* Cu2AgTaSSe3 (Cm, monoclinic): AM05 (remark: doubtful: it includes the strain energy of another functional's geometry) energy of mixing from Ag3TaSSe3 and Cu3TaSSe3 in the R3m structure -7.130 meV/atom